Rh(cod)Cp adsorbed on Rh(211) precovered with 7.9 O per nm² (1.78 nm² cell, cod: 1,5-cyclooctadiene) was studied in r2SCAN+rVV10//rev-vdW-DF2 (remark: the same calculation in rev-vdW-DF2 missed its lab check on clean surfaces; the slab's lower magnetic state isn't used), where its formation energy (against Rh(cod)Cp(g)) equals -1.75 eV and its ΔΔE_ads vs. clean surface (positive = weaker binding) equals 2.01 eV.